harmonic transition-state theory on rev-vdW-DF2 gives the reaction H2* → 2 H* on Mo(110) precovered with 2.7 CH2CHCH2 per nm² (1.12 nm² cell) (remark: this method missed its lab check on clean surfaces' barriers) a log10 of the rate constant of the forward reaction in s⁻¹ at 200 °C of 13.0, a log10 of the rate constant of the forward reaction in s⁻¹ at 300 °C of 13.1, a log10 of the rate constant of the forward reaction in s⁻¹ at 400 °C of 13.1, a log10(k_rev/s⁻¹) at 300 °C, per site at unit coverages of 4.8 and a log10 of the unblocked reaction probability per gas-surface encounter at 300 °C (no blocking by the layer) of 0.0.
harmonic transition-state theory on RPBE//rev-vdW-DF2 gives SiF2N(CH3)2* → SiFN(CH3)2* + F* on C49 TiSi2(021) (Si-terminated, a < c < b setting) a log10 of the rate constant of the forward reaction in s⁻¹ at 200 °C of 9.0, a log10 of the rate constant of the forward reaction in s⁻¹ at 300 °C of 9.7, a log10 of the rate constant of the forward reaction in s⁻¹ at 400 °C of 10.2 and a log10(k_rev/s⁻¹) at 300 °C, per site at unit coverages of 9.1.